Computed values

[r2SCAN] MgCd2HgS4 in P3m1: density = 4.815 g/cm³, mean distance to the nearest neighbour = 2.514 Å, lattice constant a = 4.138 Å, lattice constant c = 13.44 Å, mean distance from the Hg site to its 4 nearest neighbours = 2.563 Å
[PBE] Re2Co4TlGa in No. 166 (remark: not the ground state): density = 13.33 g/cm³, mean distance to the nearest neighbour = 2.463 Å, lattice constant a = 4.146 Å, lattice constant c = 22.15 Å, mean distance from the Re site to its 14 nearest neighbours = 2.794 Å
[r2SCAN] Cu2ZnHfSe4 in No. 121: density = 6.222 g/cm³, mean distance to the nearest neighbour = 2.443 Å, lattice constant a = 5.716 Å, lattice constant c = 11.22 Å, mean distance from the Hf site to its 4 nearest neighbours = 2.528 Å
[PBEsol] BaSrP4O12 in P2/m: density = 4.362 g/cm³, mean distance to the nearest neighbour = 1.812 Å, lattice constant a = 4.585 Å, lattice constant b = 7.944 Å, lattice constant c = 5.652 Å, β of the conventional cell = 90.13 °